DFT results

r2SCAN with HSE06's shift run on a-(Al2O3)0.67(B2O3)0.33 (remark: a learned potential made the glass) finished: theoretical Tauc gap = 6.30 eV, refractive index at 633 nm = 1.622
r2SCAN+rVV10 run on a-Si0.89Sr0.11O1.087N0.535 (remark: a learned potential made the glass) finished: density = 2.736 g/cm³, Young's modulus = 98.7 GPa, mean coordination of the cations = 4.25, mean bond length = 1.843 Å, formation energy = -2.31 eV/atom
r2SCAN run on a-Si12Se88 (at.%) (remark: a learned potential made the glass) finished: static dielectric constant = 6.95
r2SCAN run on amorphous Zr70Si20Ti10 oxide (remark: a learned potential made the glass) finished: static dielectric constant = 18.8